crystal & space group & system & functional & result \\
\hline
hexagonal Cs3OBr & P6_3/mmc, No. 194 & - & r2SCAN & density 4.34 g/cm³; energy above competing phases -28 meV/atom; cohesive energy 2.76 eV/atom \\
rhombohedral Bi2CuFeO6 & R3, No. 146 & - & r2SCAN+U+rVV10 & bulk modulus 130 GPa \\
monoclinic K6Si2OS6 & P2_1/c, No. 14 & - & r2SCAN & magnetic moment 0.00 μB/atom \\
trigonal Zr2TaTe6 & P-31m, No. 162 & no spin & r2SCAN & volume 30.9 Å³/atom \\
orthorhombic Sc5Al & Cmmm, No. 65 & - & r2SCAN & magnetic moment 0.00 μB/atom \\
Cu2SnTeS2 & Cmc21 & - & r2SCAN & formation energy -0.31 eV/atom \\
hexagonal V2GeC & P6_3/mmc, No. 194 & (10-10) surface plane & r2SCAN & surface energy 1.86 J/m2 \\
BaCd2Cl6 & P-31m & - & AFQMC on cohesion (with the RPA's size correction) & cohesive energy by AFQMC 3.24 eV per atom; share of the cohesive energy that comes from correlation 25.8 % \\
trigonal CaCd2P2 & P-3m1, No. 164 & - & r2SCAN & bulk modulus 62 GPa \\
orthorhombic Zr3Fe & Cmcm, No. 63 & - & PBEsol & density 7.14 g/cm³; energy above competing phases -17 meV/atom; states at Fermi level 1.08 per eV per atom \\
TiAl3-type TaGa3 & - & - & r2SCAN & bulk modulus 143 GPa \\
ScFeAl & Amm2 & - & r2SCAN & formation energy -0.37 eV/atom \\